Bi2O2Te [I4/mmm], tantalum dopant on a bismuth site (Ta(Bi)), 1 in 10 | AM05 (remark: doubtful: it includes the strain energy of another functional's geometry) | substitution energy E_sub: -1.04 eV
Ta2CN [P3m1] | DFT-LDA | DOS near EF (about ±0.2 eV): 0.617 states/eV per atom | average Fermi velocity: 3.608 10⁵ m/s
MgYPd (001) surface [Pnma], 4.3 Å film | DFT (r2SCAN) | surface energy γ: 1.01 J m-2
LiN3 [R-3m] | hybrid DFT (HSE06) | V/N: 11.2 Å3/atom
MoN [P3m1], niobium dopant on a molybdenum site (Nb(Mo)), 1 in 18 | hybrid DFT (HSE06) | substitution energy E_sub: -2.09 eV
merenskyite (PdTe2) | AM05 | DOS near EF (about ±0.4 eV): 0.466 states/eV per atom
Ta3Nb2Au (101) surface [P4/mmm], 12.6 Å film | DFT (r2SCAN) | DOS near EF (about ±0.2 eV): 0.923 states/eV per atom
SrSiF [C2/m] | DFT (PBEsol) | orientationally averaged effective hole mass (harmonic average): 1.131 m_0
Li6UO6 (10-11) surface [R-3m], 15.5 Å film | rVV10+SOC (remark: doubtful: it includes the strain energy of another functional's geometry) | surface energy γ: 0.60 J m-2
TaNbAgF12 [P1] | r²SCAN+D3(BJ) | ΔHf: -2.96 eV per atom
Ni2CuIn [I-4m2] | PET-OMat-S (machine-learned potential) (remark: without LO-TO splitting) | maximum zone-center phonon frequency (no LO-TO splitting): 233 cm-1
Sc2FeS4 [I4_1/amd] | optB88-vdW | DOS near EF (about ±0.4 eV): 0.472 states/eV per atom | degree of spin polarisation around EF: -93.38 % | largest atomic spin magnetic moment: 3.180 μB
corundum-type V2O3 [R-3c], (10-11) surface, 7.9 Å film | DFT (PBEsol) | DOS near EF (about ±0.2 eV): 0.507 states/eV per atom | degree of spin polarisation around EF: 21.70 % | largest atomic spin magnetic moment: 0.384 μB
Zn7Al [Fm-3m], neutral aluminum vacancy (V(Al)), 32-atom cell, Al-rich | PET-OMAD-S (machine-learned potential) | E_form: 0.44 eV
rutile VO2 | HSEsol | net spin moment: 0.33 μB per atom
Mn2Cr3GaS8 [R-3m], neutral chromium antisite on the manganese site (Cr(Mn)), 28-atom cell, from the pure elements | DFT (r2SCAN) (remark: doubtful: it includes the strain energy of another functional's geometry) | E_form: 1.11 eV